Simulation summary

At the DFT-LDA level, the (101) surface plane of PtTe [P42/mmc, #131] (13.6 Å film) shows a work function φ of 5.11 eV.
According to DFT (r2SCAN), the neutral V_Pd defect in CaPd2Sn [P63/mmc, #194] (32-atom cell) has a N(E) within ~0.4 eV of EF of 0.482 states/eV per atom.
According to MS0, the (101) surface of Ti3Fe2Al [P4/mmm] (8.3 Å film) has a N(E) within ~0.2 eV of EF of 0.509 states/eV per atom.
At the hybrid DFT (HSE06) level, a neutral Se vacancy (site 1 of 3) in Tl2SiSe3 [P-1] (36-atom cell, from the pure elements) (remark: doubtful: it includes the strain energy of another functional's geometry) shows a defect formation enthalpy ΔHf of 2.04 eV.
According to DFT (PBEsol), the neutral Au_Ti defect in Ti2MoAu [Fm-3m, #225] (32-atom cell) has a N(E) within ~0.4 eV of EF of 0.786 states/eV per atom.
At the hybrid DFT (HSE06) level, the (101) surface plane of LaRhPF [P4/nmm, #129] (10.7 Å film) shows a calculated bandgap of 0.00 eV.
According to r2SCAN+rVV10, the Pd_Pt defect in L12 Fe3Pt (1 in 8) has an energy of substitution of 0.66 eV.
According to DFT (PBEsol), BaSrAu2As2 [I-4m2, #119] (remark: doubtful: it relaxed to a cell whose proportions differ from the given one's by over 8%) has a N(E) within ~0.4 eV of EF of 0.258 states/eV per atom.
According to hybrid DFT (HSE06), the (100) surface plane of Ba2MgP2 [Cmc21, #36] (4.4 Å film) has a calculated minimum direct band gap of 1.559 eV.
According to r2SCAN+rVV10, the (101) surface plane of MnNi2 [I41/amd, #141] (10.4 Å film) has a N(E) within ~0.2 eV of EF of 0.628 states/eV per atom and a largest on-site spin moment of 4.127 Bohr magnetons.
According to r2SCAN+SOC, the (010) surface plane of SrAu3Sn3 [Pmmn, #59] (11.2 Å film) has a work function φ of 4.05 eV.
At the DFT (r2SCAN) level, VCo3Ni4 [I4/mmm, #139] (remark: doubtful) shows an average volume per atom of 10.8 A^3/atom.
At the MS0 level, the neutral V_Al defect (site 1 of 2) in Y5InAl4 [P4/mmm, #123] (40-atom cell, from the pure elements) (remark: doubtful: it includes the strain energy of another functional's geometry) shows a defect formation enthalpy ΔHf of 0.83 eV.
According to DFT-LDA, Nb6TeSe [Pm-3, #200] has a N(E) within ~0.4 eV of EF of 0.532 states/eV per atom.
At the DFT (PBEsol) level, the Hf_Nb defect (14-fold site) in Nb3GaC [Cmcm, #63] (1 in 18) shows a N(E) within ~0.4 eV of EF of 0.459 states/eV per atom.
According to HSE12s, FePdNi3 [P-1] has a N(E) within ~0.2 eV of EF of 0.243 states/eV per atom, a spin polarization P close to the Fermi level of -16.92 % and a largest on-site spin moment of 3.502 Bohr magnetons.
According to hybrid DFT (HSE06), the neutral Al_Rh defect in RuRhCoAl [P3m1, #156] (36-atom cell) (remark: doubtful) has a total magnetic moment per cell of 27.25 Bohr magnetons.
According to BEEF-vdW, a neutral Zn vacancy (site 2 of 4) in SrCa3Zn8 [Cm] (36-atom cell, from the pure elements) (remark: doubtful: it includes the strain energy of another functional's geometry) has a defect formation enthalpy ΔHf of 1.04 eV.
According to PET-OMat-S+D3(BJ) (machine-learned potential), the (100) surface plane of BeCdSn2As4 [I-4, #82] (14.5 Å film) has a γ_surf of 0.85 J/m².
At the hybrid DFT (HSE06) level, the Sn_Hg defect (10-fold site) in Ba3Hg10In [C2/m, #12] (1 in 20) shows a N(E) within ~0.4 eV of EF of 0.404 states/eV per atom.
At the optB88-vdW level, the (001) surface plane of BaCdO2 [Pnma, #62] (17.9 Å film) shows a conduction band minimum below the vacuum level of 3.84 eV.
At the DFT (PBEsol) level, a neutral Sc vacancy in Sc2Fe3Ir [R-3m] (24-atom cell, from the pure elements) shows a defect formation enthalpy ΔHf of 3.69 eV.
According to DFT (PBEsol), LaIr2Al2 [P4/nmm, #129] has a N(E) within ~0.2 eV of EF of 0.487 states/eV per atom, a Hill shear modulus of 42.80 GPa, a Young's modulus (Voigt–Reuss–Hill average) of 116.6 GPa, an elastic constant C11 of 208.0 GPa, an elastic constant C12 of 94.39 GPa and an elastic constant C13 of 114.3 GPa.
According to DD-r2SCANH, V substituting for Ti in BaAg2TiF8 [P2/m] (1 in 4) has a calculated max. energy gap near EF of 4.755 eV, a calculated ε(lowest unoccupied) − ε(highest occupied) of 4.755 eV, a total magnetic moment per cell of 1 Bohr magnetons and a largest on-site spin moment of 0.856 Bohr magnetons.